{"compound": "In2O3 (Ia-3) with Hf on 6.25% of the In sites (1.9×10²¹ cm⁻³)", "system": "periodic array of neutral dopants, site beside 6 O, at the undoped r2SCAN lattice, site symmetry 2", "method": "DFT (r2SCAN)", "remark": "not checked against measurements; another form is close in energy, and other methods may prefer it", "relative change in lattice parameter per unit dopant concentration [Å^3]": 1.04, "computed band gap change due to dopant-induced lattice strain alone [eV]": -0.034}